{"formula": "polar orthorhombic (Pca21) ZrO2 with Sr on 3.12% of the cation sites and compensating vacancies on 1.56% of the O sites", "case": "film orientation (001), +2% biaxial strain, Zr31SrO63 simulation cell, one quasi-random structure", "xc": "r²SCAN", "remark": "not checked against measurements", "mean static dielectric constant at fixed strain": 29.0, "static relative permittivity ε_r along the film normal at constant strain": 31.3, "mean optical dielectric constant": 4.95, "ε_11^S (static, a = long axis)": 23.1, "static dielectric constant along b at fixed strain": 32.8, "static dielectric constant parallel to the polarization axis c at constant strain": 31.3}
{"formula": "polar orthorhombic (Pca21) Hf0.5Zr0.5O2 with Bi on 12.5% of the cation sites and compensating vacancies on 3.12% of the O sites", "case": "stress-free, one quasi-random Hf14Zr14Bi4O62 cell", "xc": "HSE", "mean static dielectric constant at fixed strain": 26.1, "ε_11^S (static, a = long axis)": 22.4, "static dielectric constant along b at fixed strain": 26.6, "static dielectric constant parallel to the polarization axis c at constant strain": 29.1}
{"formula": "(Y, F) co-substituted perovskite CaTiO3 (1 Y on Ti sites and 1 F on O sites per 8 formula units)", "case": "stress-free P1 cell, most stable ordering found, pseudocubic frame with a ≤ b ≤ c, single-domain state at 0 K, strain held fixed", "xc": "r²SCAN+rVV10 with PBEsol's Born charges and ε∞", "remark": "this method missed its lab check; the cell is polar, so this may be a frozen ferroelectric's response; r2SCAN+rVV10 overestimates undoped CaTiO3's permittivity", "directionally averaged static relative permittivity ε_r": 73.9, "static dielectric constant along a": 72.9, "b-axis static k value": 76.7, "zero-frequency relative permittivity for E ∥ c": 72.1}
{"formula": "rutile-phase TiO2 with 1 substitutional Si on the Ti sublattice per 8-formula-unit supercell", "case": "(001) film at +2% biaxial strain, space group C2, the ideal rutile cell's axes a ≤ b, single domain at 0 K and fixed strain", "xc": "GGA-PBEsol", "remark": "the same calculation in r2SCAN+rVV10 missed its lab check; functionals disagree on how polar it is; the cell is polar, so this may be a frozen ferroelectric's response; undoped rutile TiO2 comes out much too soft", "directionally averaged static relative permittivity ε_r": 105, "total (electronic + ionic) out-of-plane dielectric constant": 118, "static dielectric constant along a": 98.9, "b-axis static k value": 98.9, "zero-frequency relative permittivity for E ∥ c": 118}
{"formula": "magnesium-doped Hf0.5Zr0.5O2, monoclinic P21/c polymorph, 3.12% cation-site substitution, 1.56% of O sites vacant as compensation", "case": "in-plane lattice fixed to the polar phase's (001) plane at -2% biaxial strain, most stable orientation of this phase, one Zr16Hf15MgO63 special quasirandom structure", "xc": "DFT-LDA", "remark": "not checked against measurements", "mean static dielectric constant at fixed strain": 17.3, "clamped out-of-plane static dielectric constant with the long axis normal to the film and the 2-fold axis in-plane": 14.8, "mean optical dielectric constant": 5.11, "lowest principal static κ at fixed strain": 14.6, "median principal value of the static relative permittivity tensor, constant strain": 18.1, "largest eigenvalue of the static dielectric tensor at fixed strain": 19.3}
{"formula": "tetragonal (P42/nmc) ZrO2 with Si on 3.12% of the cation sites", "case": "stress-free, one quasi-random Zr31SiO64 cell", "xc": "HSE", "remark": "the same calculation in r2SCAN+rVV10 missed its lab check", "mean static dielectric constant at fixed strain": 45.3, "lowest principal static κ at fixed strain": 19.9, "median principal value of the static relative permittivity tensor, constant strain": 58.0, "largest eigenvalue of the static dielectric tensor at fixed strain": 58.0}
{"formula": "P21/c ZrO2 with 6.25% of the cations replaced by Sc and 6.25% by Nb", "case": "σ = 0, single SQS configuration, Zr28Sc2Nb2O64", "xc": "GGA-PBEsol", "mean static dielectric constant at fixed strain": 21.4, "lowest principal static κ at fixed strain": 17.3, "median principal value of the static relative permittivity tensor, constant strain": 22.5, "largest eigenvalue of the static dielectric tensor at fixed strain": 24.5}
{"formula": "(001) TiO2/SiO2 SL (anatase)", "case": "1 and 1 cation planes in turn, stress-free, space group I-4m2, the ideal anatase cell's axes a ≤ b, single domain at 0 K and fixed strain", "xc": "r²SCAN+rVV10 with PBEsol's Born charges and ε∞", "remark": "this method missed its lab check", "directionally averaged static relative permittivity ε_r": 14.5, "cross-plane static dielectric constant κ": 11.8, "static dielectric constant along a": 15.9, "b-axis static k value": 15.9, "zero-frequency relative permittivity for E ∥ c": 11.8}